Calculated properties

formula & case & method & largest surface-ward force on the departing fragment [eV/Å] & height of the departing fragment above its starting position at the greatest restoring force [angstrom] \\
\hline
monoclinic HfO₂ (1̄11) slab, initially bare and then modified by exchanging O for 2 Br (3.1 per nm²) & recoil ejection of HfBr2 from the surface, Hf at z_top − 2.50 Å (z_top = highest atom), HfBr₂ kicked as one unit along the outward normal with its shared ligands, bonded to the surface via 4 Hf-O and 3 Br-Hf, A = 1.31 nm², T = 0 K, 30.62 eV recoil, single trajectory, fragment = kicked atoms + ligands that went with them − any that came off & r²SCAN molecular dynamics & 7.77 & 0.92 \\